Computed values

Calculations on zinc on the aluminum site (Zn_{Al}) in rhombohedral perovskite lanthanum aluminate (ground-state structure at each charge state q) with DFT-HSE06 (remark: rough, as the host's stress is far from linear; the supercell may bias an open shell's anisotropy; not checked against measurements) yield a slope of the formation energy with tensile biaxial strain in the (001) plane (charge 0) of -227 meV/%, a slope of the formation energy with tensile strain under uniaxial stress along [100] (charge 0, minimum over orientations) of -63 meV/% and a slope of the formation energy with tensile strain under uniaxial stress along [100] (charge 0, maximum over orientations) of -30 meV/%.

With DFT-r2SCAN, we obtain for As on Ga's site near the interface of Al2O3 on As-terminated In0.5Ga0.5As(001) (2.3 Å into the In0.5Ga0.5As from interface 1, the upper As-terminated (001) face of In0.5Ga0.5As against Al2O3) (remark: one site in one model; the same calculation in HSE06 missed its lab check) a transition level above valence band of In0.5Ga0.5As (+1/0) of 0.02 eV.

With r2SCAN+rVV10, we obtain for a C atom (bonded to H and 2 C, and to 3 W of the surface; one of 2 alike) of intact adsorbed MgCp2 on pristine W(110) (coverage = 0.88/nm2) (remark: partly dissociated, with a bond stretched by over 18%) a bond length C-H of 1.15 Å, a bond length C-C of 1.50 Å, a shortest bond length C-W (to the surface) of 2.29 Å, a longest bond length C-W (to the surface) of 2.51 Å and a height above the adsorbate-free surface's top heavy atom of 1.8 Å.

With ωB97M-V//PBE0-D3(BJ), we obtain for the gas-phase reaction Cr(iPr-amd)3 + H2O → Cr(OH)(iPr-amd)2 + HiPr-amd (iPr-amd: N,N'-diisopropylacetamidinato) (remark: not checked against measurements) a Gibbs energy of reaction at 500 K and 1 bar of 25 kJ/mol and a Gibbs energy of reaction at 700 K and 1 bar of 7 kJ/mol.

With RPBE on r2SCAN geometries, we obtain for interstitial vanadium diffusion in tungsten mononitride (WN) in Pm-3m (remark: not checked against measurements; a lower path may be missing) a migration barrier (in all three dimensions) of 6.25 eV and a solution energy at the highest saddle (against bulk V) of 4.99 eV.

With PBEsol on rescaled r2SCAN geometries, we obtain for cleavage along the (111) plane of niobium carbide (NbC) in Fm-3m (interlayer spacing 1.29 Å at the cut, C termination on one face and Nb on the other) (remark: not checked against measurements; may be of another magnetic state; may depend on the slab's thickness) a relaxed work of separation (both faces together, in the 1×1 cell) of 8.94 J/m².

Calculations on a Ga atom (bonded to 4 O; 2.40 Å from the defect) at interstitial H (charge +1; as a hydroxyl; nearest metals Ga at 2.2 Å, Ga at 2.4 Å, Ga at 2.5 Å, In at 2.9 Å and Ga at 3.3 Å) in amorphous indium-gallium oxide (1:2 In:Ga) with DFT-r2SCAN (remark: such values missed their lab check; a learned potential made the glass) yield a quadrupole coupling C_Q of ⁷¹Ga of 26.9 MHz and a field-gradient asymmetry η of 0.70.

With optB86b-vdW on r2SCAN geometries, we obtain for Ir in solid solution in tantalum nitride (TaN) in P-62m (chemical potentials bounded by the elemental phases or spontaneous vacancy formation, competing compounds not considered) (remark: not checked against measurements; may not be converged with the cell's size; this route is in doubt) an equilibrium activation energy of diffusion as an interstitial, from its most stable site (Ta-rich) of 6.68 eV and an equilibrium activation energy of diffusion as an interstitial, from its most stable site (N-rich) of 9.37 eV.

With ωB97X-D3(BJ), we obtain for the product complex of the gas-phase ligand exchange Ir(acac)3 + AlH3 → IrH(acac)2 + AlH2(acac) (singlet; acac: acetylacetonate) an entropy at 298 K and 1 bar relative to the separated reactants of -144.9 J/(mol K), a Ir-Al distance (additional bond between the two reactants) of 2.64 Å, a Ir-Al Mayer bond order (additional bond between the two reactants) of 0.29, a Ir-H distance (additional bond between the two reactants) of 1.77 Å, a Ir-H Mayer bond order (additional bond between the two reactants) of 0.34 and a O-Al distance (additional bond between the two reactants) of 2.06 Å.

Calculations on the reaction IrCp(CO)2* → Ir(CO)2* + (Cp)* on Ir(211) precovered with 7.7 O per nm² (cell cross-section 1.82 nm^2) with harmonic transition-state theory on rev-vdW-DF2 (remark: this method missed its lab check on clean surfaces' barriers; an adsorbed state may be short-lived; the barrier may be too high, as the path starts above the reactants' lowest state; no saddle was found on the path; may be too fast, as any rise to the separated fragments isn't counted) yield a log10 of the forward rate constant in s⁻¹ (200 °C) of 10.5, a log10 of the forward rate constant in s⁻¹ (300 °C) of 11.1 and a log10 of the forward rate constant in s⁻¹ (400 °C) of 11.5.

With HSE06-D3//r2SCAN+rVV10, we obtain for acetylacetone (enol) adsorbed on bare α-Al2O3(1-102) (coverage 0.82 per nm², reacted: split into C5H7O2 (on Al) and H (on O), 1 O-H bond opened) (remark: other products may be lower) a reactive adsorption energy from the gas (negative if exothermic) of -2.99 eV.

With RPBE, we obtain for a single Mo adatom at a close-packed step of Pt(100) (remark: the same calculation in r2SCAN+rVV10 missed its lab check on barriers; the adatom is metastable, as it's lower once it enters or rearranges the surface; it may sink or react before it hops; functionals disagree on its spin) a hopping barrier on the upper terrace of 1.622 eV, a hopping barrier along the step's foot of 1.004 eV, a barrier for descending the step by a hop, from its upper edge of 1.637 eV, a Ehrlich-Schwoebel barrier by a hop (descent saddle less terrace saddle) of 0.247 eV, a barrier for descending the step by exchange, from its upper edge of 0.144 eV and a Ehrlich-Schwoebel barrier by exchange (descent saddle less terrace saddle) of -1.247 eV.

Calculations on Ga vacancy near the pseudomorphic Al0.5Ga0.5N/GaN(0001) interface (Al0.5Ga0.5N side of interface 2, which is the N-polar (000-1) face of GaN, 1.0 Å in, 4 N nearest neighbours) with DFT-HSE06 (remark: one site in one model; the defect moves or rebonds away from this site) yield a net spin moment (charge state +4) of 1 μB, a shortest distance across the vacancy, N-N (charge state +4) of 1.25 Å and a largest Hirshfeld spin of one atom, on N (charge state +4) of 0.75 μB.

Calculations on interstitial Si near the interface of SiO2 on Si(001) (model 3) (d = 4.2 Å into a-SiO2 (interface 1), coordination 4 O for charge +2 and 3 O + 1 Si for charge 0) with DFT-HSE06 (remark: one site in one model; the defect moves or rebonds away from this site) yield a net spin moment (charge state +1) of 1 μB, a length of the Si atom's shortest bond, to O (charge state +1) of 1.610 Å, an intrinsic atomic orbital (IAO) charge of the Si atom (charge state +1) of 1.84 e and a largest Hirshfeld spin of one atom, on Si (charge state +1) of 0.59 μB.

With rev-vdW-DF2//r2SCAN+rVV10, we obtain for the reaction In* + 3 F* + 2 H2O(g) → In vacancy + InF(OH)2(g) + 2 HF(g) at a top In atom (originally bonded to 6 F) on InF3(01-12) (1.17 nm^2 surface supercell) (remark: r2SCAN+rVV10 missed its lab check on which materials etch) an overall reaction energy per atom removed of 4.73 eV.

Calculations on the reaction Mo(N(CH3)2)4* → Mo(CH3NCH2)(N(CH3)2)3* + H* on Mo(110) precovered with 14.3 Zn per nm² (1.75 nm² cell) with harmonic transition-state theory on optB88-vdW//rev-vdW-DF2 (remark: the same calculation in rev-vdW-DF2 missed its lab check on clean surfaces' barriers; the barrier may be too high, as the path starts above the reactants' lowest state; may be too fast, as any rise to the separated fragments isn't counted) yield a log10 of the forward rate constant in s⁻¹ (200 °C) of -4.0, a log10 of the forward rate constant in s⁻¹ (300 °C) of -1.6, a log10 of the forward rate constant in s⁻¹ (400 °C) of 0.2 and a log10 of the reaction probability per collision from the gas (300 °C) of -9.8.

Calculations on Sn on Ga's site with added F (charge 0; 5.0 Å into the amorphous InGaZnO4 from the interface; nearest its centre are F at 1.0 Å, Sn at 1.0 Å and O at 2.0 Å) in a stack of atomistic model 2 of the all-amorphous SiO2-on-InGaZnO4 stack with PBEsol on HSE06 geometries (remark: atoms' shifts narrowly missed their lab check; one small model of the interface) yield an initial-state Zn 2p binding-energy shift caused by the defect (one atom 3.5 Å from the defect's centre) of 0.24 eV, an initial-state O 1s binding-energy shift caused by the defect (one atom 3.5 Å from the defect's centre) of -0.27 eV, an initial-state O 1s binding-energy shift caused by the defect (one atom 3.6 Å from the defect's centre) of -0.12 eV, an initial-state Ga 2p binding-energy shift caused by the defect (one atom 3.7 Å from the defect's centre) of -0.03 eV and an initial-state O 1s binding-energy shift caused by the defect (one atom 3.9 Å from the defect's centre) of -0.03 eV.

With r2SCAN+rVV10 on rescaled rev-vdW-DF2 geometries, we obtain for an atomic N overlayer on CoSi(100) with mixed Co/Si termination (5.1 N atoms per nm²) (remark: the same calculation in rev-vdW-DF2 missed its lab check on pure metals; the slab may have a lower magnetic state; the clean slab may be magnetic; metastable, as a structure with two adatoms bonded lies lower) a mean adsorption energy per N atom (N taken from gaseous NH3 minus 3/2 H2, negative if exothermic) of 1.00 eV.

With HSE06 ΔSCF on r2SCAN+rVV10 geometries, we obtain for an O atom (in HOZn; bonded to H and Zn; accepting an H bond from O) of the adsorbed product of the step O-ZnEt* + H2O → O-Zn(OH)* + C2H6 (earlier: ZnEt2 binds at O-H and loses Et as C2H6) on hydroxylated rutile SnO2(110) with terminal OH groups at 4.7 per nm² and bridging OH groups at 4.7 per nm² (coverage = 0.78/nm2) (remark: its lab check passed, but had no case like this; the product may have lower forms) a core-level O 1s binding energy (from the vacuum level of the adsorbate-free surface, calibrated to one measured line) of 536.23 eV and a core-level O 1s binding-energy shift (relative to the substrate's own line) of 0.19 eV.

Calculations on the recoil ejection of AlF from the surface of clean Al(100) surface after addition of 12.6 F/nm² (kick along the outward normal to the group AlF as a whole with ligands that it shared with its neighbours, which has 5 Al-F, 2 Al-Al and 1 F-Al bonds to the surface and whose Al lies 1.16 Å below the highest atom, 1.27 nm² cell at 0 K) with DFT-r2SCAN (remark: this method missed its lab check on differences between elements' cohesive energies) yield a frozen-atom removal energy (to take neutral AlF far away with every atom frozen) of 9.70 eV.

Calculations on a surface N atom (bonded to H, N and Si; 2.6 Å below the adsorbate-free surface's top heavy atom) beside adsorbed atomic O on F- and NH-terminated amorphous Si3N4 (4.3 and 4.3 per nm², respectively) (coverage = 0.86/nm2) with r2SCAN ΔSCF on r2SCAN+rVV10 geometries (remark: its lab check passed, but had no case like this; one small patch, and a learned potential made the glass; the surface is metastable, as it has a lower form; a bond of the surface opens) yield a core-level N 1s binding energy (from the vacuum level of the adsorbate-free surface, calibrated to one measured line) of 404.29 eV, a core-level N 1s binding-energy shift (relative to the substrate's own line) of 1.47 eV, an initial-state part of the N 1s shift (relative to the substrate's own line) of 1.08 eV and a final-state (screening) part of the N 1s shift (relative to the substrate's own line) of 0.39 eV.

With HSE06 on r2SCAN geometries, we obtain for a Ga atom (bonded to 4 O; 2.87 Å from the defect) at interstitial H (charge -1; as H on metal; nearest metals In at 1.9 Å, In at 2.2 Å, Ga at 2.9 Å, Zn at 2.9 Å and In at 3.1 Å) in amorphous 10:1:1 indium-gallium-zinc oxide (remark: such values missed their lab check; a learned potential made the glass; usually not the lowest form at this charge) a quadrupole coupling C_Q of ⁷¹Ga of -18.0 MHz.

With r2SCAN+rVV10, we obtain for a cluster of 2 Ti atoms on a MoSe2 monolayer (minimum-energy configuration found, non-reacted with the surface) (remark: this method missed its lab check) a binding energy per atom against isolated adatoms (positive if bound) of 0.40 eV, an energy to detach one atom as an isolated adatom of 0.80 eV, an energy per atom relative to the bulk metal of 2.51 eV and a binding energy per atom against free atoms (positive if bound) of 2.37 eV.

With B3LYP-D4/C-PCM, we obtain for the NH3-mediated oxidation of the Ge-H linkage of cluster Ge(GeH3)3-H (Ge model) by H2O2 in H2O (3 additional explicit water molecules, 1 M preassociated etchant, single-step oxidation) (remark: this method missed its lab check; ωB97M-V's barriers for Ge and SiGe are far above those from measured etch rates) a Gibbs energy rise at 25 °C (between the two points that set ωB97M-V's barrier) of 117.0 kJ/mol.

With DFT-r2SCAN, we obtain for the recoil ejection of P from the surface of clean InP(110) (P sitting 0.01 Å below the top atom, 3-fold coordinated to substrate In, kicked straight out along the normal, lateral cell area 1.47 nm², 0 K) (remark: not checked against measurements) a frozen-atom removal energy (to take neutral P far away with every atom frozen) of 5.42 eV.

With rev-vdW-DF2, we obtain for the reaction Ni(CH2CHCH2)* → Ni* + CH2CHCH2* on Si-terminated NiSi2(111) precovered with 15.6 Ni per nm² (1.15 nm² cell) (remark: this method missed its lab check on clean surfaces' barriers; the saddle has no imaginary mode on a rigid slab; DFT didn't follow the whole path) an activation barrier from the adsorbed reactant of 1.14 eV and a reverse activation barrier from the separately adsorbed products of 0.55 eV.

Calculations on an O atom (bonded to 1 Ga and 2 Zn; 3.86 Å from the defect) at an O vacancy (charge 0; the missing O was bonded to 3 Zn; nearest metals Zn at 1.6 Å, Zn at 1.7 Å, Zn at 2.1 Å, Zn at 3.0 Å and Zn at 3.0 Å) in amorphous 1:1:4 indium-gallium-zinc oxide with LAK on r2SCAN geometries (remark: such values missed their lab check; a learned potential made the glass) yield a quadrupole coupling C_Q of ¹⁷O of 5.54 MHz.

Calculations on a freestanding (011)-oriented Hf0.5Zr0.5O2 thin film 8 cation layers thick, cut from the ferroelectric orthorhombic Pca2_1 phase (P ∥ c, alternating Hf/Zr planes, 1×2 cell, 1 OH⁻ (+ face) and 1 H⁺ (− face) adsorbed per 75 Å²) with r2SCAN on r2SCAN+rVV10 geometries (remark: not checked against measurements; sensitive to the arrangement of H) yield a vacuum level at the polarization's positive face minus that at its negative face of -0.11 eV.

Calculations on the etch step HBr(g) → Br (on 2 Zn) + H (on 1 O), with the surface's O-Zn formed, and F-Zn and O-Zn parted (HBr splitting its H-Br bond, starting over Zn and O) on fluorinated wurtzite ZnO(10-10), with 11.9 F per nm² (1.34 nm² cell) with RPBE//r2SCAN+rVV10 (remark: not checked against measurements; other bonds change too; the surface is metastable, as it has a lower form) yield an energy of the same dissociation (from the separated reactants to its lowest product found, which may be bonded otherwise than in the equation) of -0.56 eV.

Calculations on an O atom (bonded to 1 In and 3 Zn; 2.65 Å from the defect) at an O vacancy holding one H (charge -1; as H on metal; the missing O was bonded to 1 In and 3 Zn; nearest metals Zn at 1.6 Å, Zn at 1.9 Å, In at 2.1 Å, Zn at 2.5 Å and Zn at 3.1 Å) in amorphous In-Zn oxide (In:Zn = 1:5) with HSE06 on r2SCAN geometries (remark: such values missed their lab check; a learned potential made the glass; it may ionize in a larger cell; metals trap two of the electrons, and in HSE06 such forms are almost never as stable as charge +1) yield a quadrupole coupling C_Q of ¹⁷O of -2.83 MHz.

Calculations on SiH2I2 adsorbed on Ni/Si-terminated NiSi(111) precovered with 1.9 (Cp) per nm² (1.54 nm² cell) with rev-vdW-DF2 (remark: this method missed its lab check on clean surfaces; an adsorbed state may be short-lived) yield an adsorption energy (negative if bound) of -0.62 eV.

With DFT-r2SCAN, we obtain for rhodium (Rh) in Fm-3m (pure shear stress on the (110) plane in the [1-10] direction) (remark: run without spin, though a magnetic state lies lower at the highest stress; past the first instability in r2SCAN) a lowest phonon frequency (over a small supercell's wavevectors without the translations, negative if imaginary, at 17.5% shear strain) of -0.84 THz and a lowest phonon frequency (over a small supercell's wavevectors without the translations, negative if imaginary, at 21% shear strain) of -2.75 THz.